We ran DFT-HSE06 on Pb3CdTe4 [R-3m] (-2.4% biaxial strain in the (0001) plane) and found that its lattice parameter a is 4.423 Å, its c is 45.41 Å, its density is 8.057 g/cc, its ⟨d_NN⟩ is 3.153 Å, its shortest Pb–neighbor distance in the first coordination shell is 3.214 Å and its first-shell Pb bond distance (max.) is 3.238 Å.
We ran DFT-r2SCAN on V3SnGe5 [C2, no. 5] and found that its lattice parameter a is 4.877 Å, its cell length b is 8.443 Å, its c is 6.685 Å, its density is 7.657 g/cc, its ⟨d_NN⟩ is 2.592 Å and its β angle of the conventional unit cell is 90.12 degrees.